| formula | space group | case | theory | Bader charge of He [e] | Bader volume of He [Å³] |
|---|---|---|---|---|---|
| Ti$_{5}$Si$_{3}$ (pentatitanium trisilicide) | #193 | helium in an interstitial position, energetically preferred site, He with 3 neighboring Ti | r²SCAN | -0.18 | 5.0 |
| Ni$_{3}$Si (trinickel silicide) | #221 | helium in an interstitial position, energetically preferred site, He with 3 Ni and 1 Si neighbors | r²SCAN | -0.11 | 3.3 |
| TiAlN$_{2}$ | #141 | helium trapped by the aluminum vacancy, He (neighbours: 6 N, 4 Al), Ti-on-Al antisite | r²SCAN | -0.06 | 4.7 |